Formula  System  Functional  Remark  Result
gaseous Pt(CO)2(NCMe)  name: (acetonitrile)dicarbonylplatinum  r2SCAN-D4//ωB97X-D3(BJ)  not checked against measurements  vertical ionization energy 8.94 eV; IP_ad (cation rearranges during geometry optimization) 7.45 eV; vertical first electron affinity 0.38 eV; negative-ion vertical detachment energy (ion made up of loosely held fragments) 1.65 eV
gaseous TiH(iPr)3  name: hydridotriisopropyltitanium  r2SCAN-D4//ωB97X-D3(BJ)  not checked against measurements  vertical ionization energy 7.75 eV; IP_ad (cation rearranges during geometry optimization) 5.70 eV; vertical first electron affinity 0.20 eV; EA_ad 0.63 eV; vertical detachment energy (VDE) of the anion 0.83 eV
gaseous NbCl5(thf)  name: pentachloro(tetrahydrofuran)niobium  ωB97M-V//ωB97X-D3(BJ)  not checked against measurements  vertical ionization energy 10.44 eV; adiabatic ionization energy (AIE) 9.40 eV; vertical first electron affinity 2.67 eV; EA_ad 3.08 eV; vertical detachment energy (VDE) of the anion 3.30 eV
gaseous TiCl3(dmae)  name: trichloro(2-dimethylaminoethoxo)titanium  PBE0-D3(BJ)//ωB97X-D3(BJ)  not checked against measurements  vertical ionization energy 9.78 eV; IP_ad (cation rearranges during geometry optimization) 7.99 eV; vertical first electron affinity 1.50 eV; EA_ad 2.08 eV; vertical detachment energy (VDE) of the anion 2.51 eV
gaseous As(NMe2)3  name: tris(dimethylamino)arsine  CCSD(T)//ωB97X-D3(BJ)  not checked against measurements  vertical ionization energy 7.61 eV
gaseous NbMe5  name: pentamethylniobium  CCSD(T)//ωB97X-D3(BJ)  not checked against measurements  vertical ionization energy 9.03 eV; adiabatic ionization energy (AIE) 7.96 eV; vertical first electron affinity 0.60 eV; EA_ad 0.96 eV; vertical detachment energy (VDE) of the anion 1.17 eV
gaseous PdCpH  name: (cyclopentadienyl)hydridopalladium  CCSD(T)//ωB97X-D3(BJ)  not checked against measurements  vertical ionization energy 7.69 eV; IP_ad (cation rearranges during geometry optimization) 6.59 eV; vertical first electron affinity 1.05 eV; EA_ad 1.47 eV
gaseous Cr(CO)5(OH2)  name: aquapentacarbonylchromium  PBE0-D3(BJ)//ωB97X-D3(BJ)  not checked against measurements; the double hybrid and the other functionals disagree  vertical ionization energy 7.66 eV; adiabatic ionization energy (AIE) 7.29 eV; vertical first electron affinity 0.91 eV